{"compound": "MoZrTiN3", "space_group": "I4mm", "method": "GGA-PBE", "volume per atom [Å³/atom]": 11}